At the r2SCAN level, CaMnFeThO<sub>6</sub> [P2<sub>1</sub>] shows a ρ<sub>calc</sub> of 6.78 g/cm^3 and a cohesive energy E<sub>c</sub> of 6.14 eV atom⁻¹. According to r2SCAN+rVV10, MgCoCuZn<sub>2</sub>As<sub>3</sub> [R-3m] has a formation energy of -0.24 eV atom⁻¹. According to r2SCAN+rVV10, In<sub>2</sub>Ge<sub>2</sub>Te<sub>5</sub> [P1] has a formation energy of -0.24 eV atom⁻¹. At the r2SCAN level, Zr<sub>6</sub>Nb<sub>3</sub>C<sub>2</sub>N<sub>7</sub> [P-6m2] shows a B<sub>0</sub> of 273 GPa.